First-principles data

Q: What does r2SCAN with half a core hole give for an O atom (neighbours Ga at 1.86 Å (which has 5 O), Ga at 1.90 Å (4 O), Zn at 2.04 Å (4 O), Zn at 2.17 Å (4 O)) in a-GaZnO (Ga:Zn = 1:5) (defect-free, melt-quenched sample 6, broadened by 1 eV, energy scale aligned to the experimental peak of ZnO) (remark: not checked against measurements; a learned potential made the glass)?
A: The peak cross-section of the O K-edge absorption (1st of 2 peaks) is 1.46 Mb and the peak cross-section of the O K-edge absorption (2nd of 2 peaks) is 0.68 Mb.

Task: estimate the DFT-PBEsol result for the band of the torsion of OH bonded to Sn (one mode per cell) at the reacting site before the step Sn-O-H* + HfCl4 → Sn-O-HfCl3* + HCl (earlier: SnCl4 binds at O-H and loses Cl as HCl, then H2O replaces the grafted group's Cl with OH, releasing HCl (three times)) on SiO2(101) (α-cristobalite, 4.9 single silanols/nm²) (in-plane cell area of 1.6 nm²) (remark: such values missed their lab check in r2SCAN+rVV10; less sure, as it couples to atoms that were held).
Answer: harmonic wavenumber 396 cm-1

Q: What does DFT-r2SCAN give for substitutional beryllium on the boron site adjacent to a nitrogen-on-boron antisite in h-BN (expt. lattice, Q = -1)?
A: The Bader charge of N (one atom 2.6 Å from the defect's centre) is -1.51 e, the Bader charge of N (one atom 2.7 Å from the defect's centre) is -2.25 e, the Bader charge of N (one atom 3.1 Å from the defect's centre) is -2.21 e, the Bader charge of B (mean over 2 atoms 3.3 Å from the defect's centre) is 2.21 e, the Bader charge of B (mean over 2 atoms 3.4 Å from the defect's centre) is 2.21 e and the Bader charge of B (one atom 3.7 Å from the defect's centre) is 2.21 e.

Task: estimate the RPBE + transition-state theory with a kT/h prefactor result for an O vacancy near the interface of amorphous SiO2 on β-Ga2O3(-201) (5.1 Å into the amorphous SiO2 from interface 1, total charge 0, reaction: Si-Si + H2O → Si-OH + H-Si) (remark: one path at one site in one model; an end point may not be fully relaxed; the path dips below its end; not checked against measurements).
Answer: log10 of the zero-point-corrected reverse rate per second (at 125 °C) -12.7 and log10 of the zero-point-corrected reverse rate per second (at 400 °C) -2.0

Q: What does r2SCAN+rVV10 give for (001)-oriented polar orthorhombic Hf0.5Zr0.5O2 (space group Pca2_1) between short-circuited (111)-oriented copper electrodes (8 cation planes thick, ordered alloy, fcc Cu strained to fit the film, abrupt single-domain model, polarization counted from cubic fluorite, polarized from bottom to top, with one O moved from the film's outermost layer into the electrode at the bottom interface, one per 79 Å², neutral cell) (remark: not checked against measurements; the moved atom left the layer that it was put in)?
A: The distance from the moved O to the nearest Cu (after relaxation) is 1.96 Å.

Task: estimate the r2SCAN + one-dimensional multiphonon theory with HSE06 coupling result for substitutional zinc on the aluminum site adjacent to hydrogen in an interstitial position in sapphire (Al2O3) (spin-polarized, total moment 0 μB at charge state 0 and 1 μB at charge state -1, not the lowest-energy structure but a metastable one at charge state -1) (remark: one charge is never the lowest (negative U); one vibration describes it poorly; from an extrapolated curve; such values missed their lab check badly, and real capture can be far faster).
Answer: direct multiphonon capture cross-section at 300 K (electron capture at charge 0) 1.1e-24 cm²

Task: estimate the DFT-HSE06 result for substitutional lithium on the gallium site adjacent to hydrogen in an interstitial position in wurtzite GaN (charge +1, spin 1, about Cs symmetry, nucleus: Ga with 4 N at 1.93 to 1.95 Å, 1.95 Å from the atom with the most spin, mean of 2 alike, the lower in isotropic coupling's size of 2 such) (remark: the isotropic part lacks core polarization).
Answer: principal ⁶⁹Ga hyperfine value (smallest in size) -49.4 MHz, principal ⁶⁹Ga hyperfine value (middle in size) -51.1 MHz and principal ⁶⁹Ga hyperfine value (largest in size) -51.9 MHz

Q: What does rev-vdW-DF2 give for the surface reaction Ti(CH3)Cl3* + SiI3* → Ti(CH3)Cl2* + SiClI3* on the mixed Si/Ti-terminated C54-TiSi2(131) surface (axes a < b < c) (remark: this method missed its lab check; the barrier may be far too high, as the top wasn't joined to the reactant; no saddle, as the path falls straight to the products; a reactant or product has no intact minimum)?
A: The energy of the proposed path's top above the separately adsorbed reactants is 1.90 eV.

Q: What does r2SCAN+rVV10//rev-vdW-DF2 give for cyclo[CH2CH2CH2CH2CH2CH2CHCH] on the Al/Cu-terminated η2-CuAl(001) surface (b < c < a setting) (remark: the same calculation in rev-vdW-DF2 missed its lab check)?
A: The adsorption energy (negative if bound) is -1.35 eV and the formation energy (against CH4(g) and H2(g)) is 6.38 eV.

Q: What does PBEsol on rescaled r2SCAN geometries give for oxygen in an interstitial position in tetragonal N3Nb4 (space group I4/mmm, No. 139) (O kicks out one N and occupies its site, H2O and H2 partial pressures of 1 bar each, neglecting compound formation) (remark: not checked against measurements; the lowest interstitial has a host atom off its site, which may take a high barrier to reach; in the undisturbed crystal it would dissolve less, bind to vacancies more strongly and perhaps move faster; beyond the dilute limit, so only a formal value)?
A: The log10 of the solubility in O atoms per host atom (100 °C) is 1.1, the log10 of the solubility in O atoms per host atom (400 °C) is -0.2 and the log10 of the solubility in O atoms per host atom (800 °C) is -0.6.

Q: What does LAK ΔSCF on r2SCAN geometries give for the nearest metal to an H on metal at interstitial H (charge -1) in amorphous mixed oxide of indium, gallium and zinc in the atomic proportions 2:1:3 (remark: not checked against measurements; a learned potential made the glass; without the cell's charged background, about 0.2 eV higher per unit of positive charge; some sites include a lasting rearrangement of the glass; most sites probably have a lower form)?
A: The core-level In 3d binding-energy shift (relative to its element's mean in the defect-free film, mean over the 3 sites where it's bonded to 4 O and 1 H) is -0.15 eV and the core-level In 3d binding-energy shift (relative to its element's mean in the defect-free film, mean over the 3 sites where it's bonded to 5 O and 1 H) is -0.18 eV.

Q: What does DFT-PBEsol give for the band of the Ga-O stretch of O bonded to Ga and Mo (mixed with the Mo-O stretch of O bonded to Ga and Mo; the higher in wavenumber of 2 such; one mode per cell) at the reacting site after the step O-H* + O-MoO2Cl* → (O)2MoO2* + HCl (earlier: MoO2Cl2 binds at O-H and loses Cl as HCl) on amorphous InGaZnO4 surface with 6.9 OH groups per nm² (in-plane cell area of 1.2 nm²) (remark: such values missed their lab check in r2SCAN+rVV10; one small patch, and a learned potential made the glass; the product may have lower forms)?
A: The harmonic wavenumber is 510 cm-1.

Q: What does TASK on r2SCAN geometries give for InAlP2 (P-4m2) with Be on 6.25% of the Al sites (6.8×10²⁰ cm⁻³) (ordered alloy, periodic array of neutral dopants, at the undoped r2SCAN lattice, no spin-orbit coupling) (remark: not checked against measurements)?
A: The shift of the valence band edge on doping (aligned at the host's cores) is 0.086 eV, the spectral weight kept by the valence band edge is 99 %, the share of the valence band edge on Be is 0.4 %, the shift of the conduction band edge on doping (aligned at the host's cores) is 0.073 eV, the spectral weight kept by the conduction band edge is 100 % and the share of the conduction band edge on Be is 0.4 %.

Task: estimate the rev-vdW-DF2//r2SCAN+rVV10 result for the reaction N-H* + Mg(EtCp)2 → N-Mg(EtCp)* + EtCpH (first ligand exchange) on β-Si3N4(0001) terminated with 6.0 NH2 and 6.0 NH groups per nm² (in-plane supercell area of 1.50 nm²) (remark: not checked against measurements).
Answer: reaction energy (from the separated reactants to the separated products) 0.00 eV, reaction energy (from the separated reactants to the separated products, at the best site found) -0.39 eV and reaction energy (from the separated reactants to the adsorbed products, before desorption) 0.06 eV

Q: What does PBEsol on HSE06 geometries give for Co on Zr's site in monoclinic ZrO2 (space group P21/c) (charge 0, spin 5/2, about C1 symmetry, nucleus: O with 1 Co at 1.84 Å and 2 Zr at 2.11 to 2.18 Å, 1.84 Å from the atom with the most spin)?
A: The isotropic ¹⁷O hyperfine coupling a is -15.0 MHz, the axial ¹⁷O hyperfine coupling b (A∥ = a + 2b) is 3.18 MHz, the quadrupole coupling eQVzz/h of ¹⁷O is -1.21 MHz and the net spin on the atom (in its Voronoi cell) is 0.400 electrons.

Q: What does PBEsol on HSE06 geometries give for Bi on Si's site next to S on Si's site in diamond cubic Si (space group Fd-3m) (charge 0, spin 1/2, about Cs symmetry, nucleus: Si with 1 S at 2.30 Å and 3 Si at 2.33 to 2.36 Å, 4.0 Å from the atom with the most spin) (remark: probably depends on the cell's size)?
A: The net spin on the atom (in its Voronoi cell) is 0.064 electrons.

Task: estimate the r2SCAN+rVV10 result for the reaction Al(tfac)* + F* + Htfac(g) → Al(tfac)2* + HF(g) (tfac = trifluoroacetylacetonate) at a top Al atom (originally bonded to 5 F) on α-AlF3(01-12) at its fivefold site (1.92 nm² cell) (remark: not checked against measurements; a state may be metastable).
Answer: reaction energy of the ligand's uptake 0.74 eV

Task: estimate the binary-encounter-Bethe (BEB) theory on G0W0 levels//ωB97X-D3(BJ) result for gaseous Ir(thd)(CO)2 (name: dicarbonyl(2,2,6,6-tetramethyl-3,5-heptanedionato)iridium) (remark: not checked against measurements).
Answer: electron-impact ionization rate coefficient (Maxwellian electrons, kT = 2 eV) 1.3e-15 m³/s, electron-impact ionization rate coefficient (Maxwellian electrons, kT = 3 eV) 9.4e-15 m³/s, electron-impact ionization rate coefficient (Maxwellian electrons, kT = 5 eV) 5.9e-14 m³/s and electron-impact ionization rate coefficient (Maxwellian electrons, kT = 10 eV) 3e-13 m³/s

Q: What does optB88-vdW//rev-vdW-DF2 give for the reaction CHCC(O)CHCHCC* → CHCCCHCHCC* + O* on Rh(100) (remark: not checked against measurements)?
A: The reaction energy (each species adsorbed separately) is -0.12 eV.

Q: What does r2SCAN ΔSCF give for a Ga atom (neighbours O at 1.82, 1.85, 1.87 and 1.90 Å; nearest metal Zn at 2.98 Å) in amorphous mixed oxide of indium, gallium and zinc in the atomic proportions 1:4:1 (pristine structure from quench run 5) (remark: not checked against measurements; a learned potential made the glass)?
A: The core-level Ga 2p binding-energy shift (relative to its element's mean in the defect-free film) is -0.04 eV.

Q: What does LAK on r2SCAN geometries give for an O atom (bonded to 1 In, 1 Ga and 2 Zn; 3.01 Å from the defect) at an O vacancy with one H 4.0 Å away (charge -1; as H on metal; the missing O was bonded to 2 In and 2 Zn; the metals nearest to the vacant site are In at 1.3 Å, In at 1.7 Å, In at 2.8 Å, Zn at 3.8 Å and Ga at 3.8 Å) in amorphous mixed oxide of indium, gallium and zinc in the atomic proportions 3:1:2 (remark: such values missed their lab check; a learned potential made the glass; metals trap two of the electrons, and in HSE06 such forms are almost never as stable as charge +1)?
A: The quadrupole coupling C_Q of ¹⁷O is -2.54 MHz.

Task: estimate the rev-vdW-DF2 result for the saddle point for B migration into the Al/Ru-terminated (110) surface of RuAl (1.3 × 10¹⁴ B atoms/cm², between the preferred subsurface site in the top 2.15 Å and the preferred site 2.15–4.3 Å deep).
Answer: height of B above the clean surface's top atoms -2.77 Å, distance from B to the nearest Ru 1.89 Å, distance from B to the nearest Al 1.97 Å and Bader charge of B -0.49 e

Q: What does r2SCAN+rVV10//rev-vdW-DF2 give for the step Ir(acac)(CO)2* → Ir(acac)(CO)* + CO* on an Ir(111) slab carrying 3.7 preadsorbed NH per nm² (1.61 nm² cell, acac: acetylacetonate) (remark: the same calculation in rev-vdW-DF2 missed its lab check on clean surfaces' barriers; the layer has a lower arrangement that the search missed; the search may have missed a lower arrangement of the layer)?
A: The activation barrier from the adsorbed reactant is 0.75 eV, the energy of the transition state relative to the gas-phase reactant is -2.43 eV and the energy of the transition state less that on the clean surface, both relative to the gas is 0.78 eV.

Task: estimate the PBEsol on r2SCAN+rVV10 geometries result for perovskite SrZrO3 with 1 Cd for Sr in 8 formula units (stress-free, space group Pm, pseudocubic axes a ≤ b ≤ c) (remark: this method missed its lab check).
Answer: optical permittivity along a 4.74, optical permittivity along b 4.84 and optical permittivity along c 4.75

Q: What does DFT-r2SCAN give for an In atom (bonded to 6 O at 2.09 to 2.30 Å) in a-InGaO (In:Ga = 1:2) (pristine structure from quench run 6) (remark: such values missed their lab check, which had only other elements; a learned potential made the glass)?
A: The quadrupole coupling C_Q of ¹¹⁵In is 109 MHz and the field-gradient asymmetry η is 0.73.

Q: What does HSE06 ΔSCF give for an O atom (bonded to 1 Zn at 1.95 Å and 2 In at 2.01 to 2.06 Å; 5.6 Å from the defect's centre; 4.5 Å into the amorphous InGaZnO4 from the other interface) at an O vacancy (charge 0; 6.3 Å into the amorphous InGaZnO4 from the interface) in a stack of amorphous InGaZnO4 with an amorphous HfO2 overlayer (remark: atoms' shifts narrowly missed their lab check; one small model of the interface; includes a wider rearrangement of the stack)?
A: The core-level O 1s binding-energy shift (relative to the same atom without the defect) is -0.11 eV.

Q: What does G0W0@ωB97X-D3(BJ)//ωB97X-D3(BJ) give for gaseous HfCp (name: (cyclopentadienyl)hafnium) (remark: not checked against measurements)?
A: The binding energy of occupied level 7 (counted from the highest, with levels of like energy grouped) is 14.1 eV, the binding energy of occupied level 8 (counted from the highest, with levels of like energy grouped) is 17.9 eV, the binding energy of occupied level 9 (counted from the highest, with levels of like energy grouped) is 18.4 eV, the binding energy of occupied level 10 (counted from the highest, with levels of like energy grouped) is 22.9 eV and the binding energy of occupied level 11 (counted from the highest, with levels of like energy grouped) is 27.3 eV.

Q: What does DFT-r2SCAN give for the Co-Mn pair (Co on Cu's site and Mn on Cu's site) in cubic Cu (space group Fm-3m, No. 225) (periodic simulation cell of 108 sites) (remark: this method missed its lab check on indium's pairs in Cu and Ag; a lower filling of the d orbitals may be missing)?
A: The binding energy (of the most stable configuration found, positive if they attract) is 0.046 eV.

Q: What does RPBE on r2SCAN geometries give for a recoiling P atom in cubic InP (space group F-43m, No. 216) (one simulation of a primary knock-on atom with 4 bonds to indium, 0 K cell of 144 atoms, launched with 10.9 eV roughly 3° off [100] and 52° from head-on toward a bonded neighbor, launch line passing 1.9 Å from the indium atom 4.5 Å ahead) (remark: not checked against measurements)?
A: The energy stored in the relaxed damage is 5.14 eV.

Task: estimate the DFT-r2SCAN result for an O atom (bonded to 2 Ga and 2 Zn; to 2 Ga and 1 Zn without the defect; 2.57 Å from the defect) at an O vacancy with one H 3.6 Å away (charge -1; as H on metal; the missing O was bonded to 2 Ga and 1 Zn; the metals nearest to the vacant site are Ga at 1.5 Å, Ga at 1.6 Å, Zn at 2.1 Å, Ga at 3.2 Å and Ga at 3.2 Å) in a-GaZnO (Ga:Zn = 2:1) (remark: not checked against measurements; a learned potential made the glass; metals trap two of the electrons; includes a lasting rearrangement of the glass; without the cell's charged background, about 0.2 eV higher per unit of positive charge; with the core hole its sign may differ).
Answer: initial-state O 1s binding-energy shift (relative to its element's mean in the defect-free film) -0.23 eV and initial-state O 1s binding-energy shift (relative to the same atom without the defect) 0.02 eV

Q: What does DFT-r2SCAN give for an In atom (bonded to 6 O; 3.59 Å from the defect) at interstitial H (charge -1; as a hydroxyl; nearest metals Zn at 2.4 Å, Zn at 2.4 Å, Zn at 2.5 Å, Zn at 2.8 Å and In at 2.9 Å) in amorphous mixed oxide of indium, gallium and zinc in the atomic proportions 1:1:2 (remark: such values missed their lab check, which had only other elements; a learned potential made the glass; it may ionize in a larger cell; metals trap two of the electrons, and in HSE06 such forms are almost never as stable as charge +1; includes a lasting rearrangement of the glass)?
A: The quadrupole coupling C_Q of ¹¹⁵In is 130 MHz and the field-gradient asymmetry η is 0.57.

Task: estimate the PBEsol on r2SCAN geometries result for yttrium diffusing by the vacancy mechanism in hexagonal B2Hf (space group P6/mmm, No. 191) (Hf-site substitutional–vacancy pair, vacancy also on the Hf site) (remark: not checked against measurements; activation energies built on it missed their lab check).
Answer: migration barrier (within the (001) plane) 6.61 eV, upper bound on the migration barrier (in all three dimensions) 9.56 eV and top of the highest hop in which the guest moves (above the lowest guest-vacancy pair) 5.31 eV